First-principles data

4H-SiC in P63mc (started as P63mc) was studied in non-SCC DFTB (tight binding), where its total-energy difference E − E_R3m equals 2.31 meV per atom. huntite-type YFe<sub>3</sub>B<sub>4</sub>O<sub>12</sub> in R32 was studied in r2SCAN, where its net magnetic moment μ equals 0.2 μB per atom.